DFT results

When a slab model of the orthorhombic Pca21 ZrO₂ (011) surface (free-standing, 16 cation layers) (polar along c, both faces bare and identified by their as-cleaved polarity) is calculated with LDA on r²SCAN+rVV10 geometries (remark: not checked against measurements), the energy of the crystal that it was cut from relative to the bulk monoclinic (P21/c) phase is 40.1 meV per cation.
We ran one-shot HSE06 on r²SCAN+rVV10 orbitals and geometries on a free-standing (011) film of 4 cation layers cut from polar orthorhombic (Pca21) Hf0.5Zr0.5O2 (polar axis c, Hf and Zr in alternate planes, bare) (remark: not checked against measurements) and found that its energy of the crystal that it was cut from relative to the bulk monoclinic (P21/c) phase is 66.1 meV per cation.
When a freestanding HfO₂ membrane with (100) faces and 3 cation layers, derived from the tetragonal P42/nmc polymorph (orientation given in the axes of a 3.6 × 3.6 × 5.2 Å cell, both faces clean) is calculated with LDA on r²SCAN+rVV10 geometries (remark: not checked against measurements), the energy of the crystal that it was cut from relative to the bulk monoclinic (P21/c) phase is 114.6 meV per cation.